Calculated properties

Formula; Symmetry; Case; Method; Remark; Result
Ba₂SrGaO; P4/mmm; -; vdW-DF3-opt1; -; volume 29.4 Å³ per atom
Mg₄PbP₂As₂; P4/mmm; -; r²SCAN; -; density of states within about 0.4 eV of the Fermi level 0.480 states/eV per atom
Y₅InGa₂; I4/mcm; neutral oxygen at an interstitial site (Oᵢ), vs. pure elements, 32 atoms/cell; MACE-MPA-0 (machine-learned potential); -; formation energy -6.08 eV
Cs2SnCl6; P-3m1; -; PBEsol; doubtful; hole mass (harmonic mean over directions) 2.540 m_e
Bi2Te3-type In2Te3; R-3m; P substituting for In, 1 in 14; PBEsol; doubtful: it includes the strain energy of another functional's geometry; substitution energy 1.45 eV
Na6AsBi; P-6m2; (11-20) surface, 7.9 Å film; HISS; -; ionization potential 3.69 eV
CaPt4Al6; P-6m2; Ge substituting for Al (5-fold site), 1 in 18; MACE-MPA-0 (machine-learned potential); -; substitution energy 0.91 eV
(112̄0) MgSnCoF₆ surface; P312; film 5.3 angstroms in thickness; PBEsol; -; surface energy 0.37 J/m²
Cs₂AuH₅; I4mm; -; HSE06; -; volume 23.5 Å³ per atom
VMo7; R-3m; Hf substituting for V, 1 in 4; r²SCAN+SOC; -; density of states within about 0.4 eV of the Fermi level 0.509 states/eV per atom
Pb₆S₅Se; Pmmm; neutral sulfur vacancy (V_S) (site 1 of 3), periodic cell with 24 atoms; r²SCAN; -; "mean outward shift of the defect site's first shell of neighbours -0.068 Å; largest shift of a host atom 0.096 Å"
NbO-type molybdenum mononitride; -; -; r²SCAN; -; density of states within about 0.4 eV of the Fermi level 0.350 states/eV per atom
HfTiGe; P4/nmm; zirconium atom occupying a hafnium lattice site (Zr_Hf), 1/8 substitution; TM; -; density of states within about 0.4 eV of the Fermi level 0.772 states/eV per atom
(0001) Fr₂RbSb surface; P6₃/mmc; film 6.0 angstroms in thickness; PBEsol; -; ionization potential 2.05 eV
YB2C2; I4/mcm; (101) surface, 6.4 Å film; WC; -; work function 3.05 eV
(100) YRh₂Zn₂ surface; P4/mbm; film 10.8 angstroms in thickness; rev-vdW-DF2; doubtful: it includes the strain energy of another functional's geometry; surface energy 1.97 J/m²